DFT results

Sr3GaN3 (P63/m, #176), (0001) face, 13.4 Å thick layer by PBEsol => surface energy 0.6 J/m2